Computed values

| formula | system | functional | remark | result |
|---|---|---|---|---|
| a free-standing (111) film of 5 cation layers cut from monoclinic (P21/c) HfO2 | with 4 HF taken up on each face per 49 Å² cell | r²SCAN+rVV10 | not checked against measurements | surface energy per unit area (mean of both faces, relative to the crystal and free HF at 0 K) -0.8 J/m²; ΔE vs. bulk m-phase (P21/c) and free HF at 0 K -254.0 meV per cation; energy of adsorption on the initially bare film, per HF (negative when energetically favoured) -1.947 eV |
| freestanding (010)-oriented ZrO₂ thin film 4 cation layers thick, cut from the ferroelectric orthorhombic Pca2_1 phase | top and bottom surfaces each with 2 adsorbed H₂O per 27 Å² cell, polar direction c | one-shot HSE06 on r²SCAN+rVV10 orbitals and geometries | the same calculation in r2SCAN+rVV10 missed its lab check; it may have no barrier to the lower form; only metastable | surface energy per unit area (mean of both faces, relative to the crystal and free H2O at 0 K) -0.1 J/m²; energy of adsorption on the initially bare film, per H₂O (negative when energetically favoured) -1.493 eV |